Calculated properties

Hg1 S3 Se1 Zn3 [R3m], (11-20) facet, 5.9 Å film by r²SCAN -> calculated bandgap 2.12 eV
Cu2Sb-type MnAlGe, Zn substituting for Ge, 1 in 8 by r²SCAN -> electronic density of states near the Fermi level (within about 0.4 eV) 0.345 states/eV per atom, spin polarisation near the Fermi level 7.15 %, net spin magnetization integrated over the cell 17.52 Bohr magnetons, highest spin magnetic moment among all atomic sites 2.464 Bohr magnetons
Pt2AgTe3 [P-3m1] by r²SCAN -> lattice constant a 7.965 Å, cell length c 5.367 Å
Au11 Ba1 Zn1 [C2/m] by BLYP -> electronic density of states near the Fermi level (within about 0.4 eV) 0.278 states/eV per atom
Cu1 In1 Mg4 [C2/c] by MACE-MPA-0 (machine-learned potential) -> K_0 39 GPa
BaO3 [Aea2], (010) surface, 3.6 Å film by HSE -> calculated lowest direct bandgap 3.773 eV
Ga1 Pt6 Ti1 [P4/mmm], neutral Ga antisite on the Pt site (next to 2 Ga, 8 Pt and 2 Ti), 32-atom cell by HSE -> electronic density of states near the Fermi level (within about 0.4 eV) 0.261 states/eV per atom
Al3 Co16 Ir4 Ti1 [P-43m] by GGA-PBEsol -> net magnetic moment μ 1.08 μB per atom
P1 Pd1 Sc1 [Pnma] by MACE-MPA-0 (machine-learned potential) (remark: without LO-TO splitting) -> highest Γ-point phonon frequency 296 cm⁻¹
Au5Sb3 [Pmm2], Pb substituting for Sb (site 1 of 3), 1 in 12 by vdW-DF3-opt2 (remark: doubtful) -> electronic density of states near the Fermi level (within about 0.4 eV) 0.370 states/eV per atom
SnTiNb2S8 [Cm] by r²SCAN+D3(BJ) -> electronic density of states near the Fermi level (within about 0.4 eV) 0.349 states/eV per atom
GaAl4P2Sb3 [Cm], (010) surface, 6.2 Å film by GGA-PBEsol -> electron affinity 5.06 eV
In1 S1 Ti2 [R3m] by HSE (remark: doubtful: it includes the strain energy of another functional's geometry) -> formation energy per atom -0.84 eV/atom
Ge1 Hf2 [I4/mcm], Si substituting for Ge, 1 in 8 by r²SCAN+rVV10 -> electronic density of states near the Fermi level (within about 0.4 eV) 0.385 states/eV per atom
rocksalt CeO, (001) facet, 14.8 Å film by GAM -> E_vac − E_F 2.59 eV
TiCo6Sn6 [P6/mmm], (10-11) surface, 4.0 Å film by GGA-PBEsol -> electronic density of states near the Fermi level (within about 0.2 eV) 1.259 states/eV per atom, spin polarisation near the Fermi level -27.00 %, highest spin magnetic moment among all atomic sites 1.426 Bohr magnetons